Calculated properties

| Compound | Space group | System | Functional | Remark | Result |
|---|---|---|---|---|---|
| ordered Ga1.5Al0.5O3 | Cm | (010) biaxial strain, ε∥ = -2.25%, ε⊥ = 0 | GFN1-xTB (tight binding) | - | energy relative to the unstrained cell 10.58 meV/atom; mean in-plane stress, positive in tension -7.139 GPa |
| RuFe2Pt | P4/mmm | - | PBE | doubtful: it includes the strain energy of another functional's geometry | formation energy -0.04 eV/atom |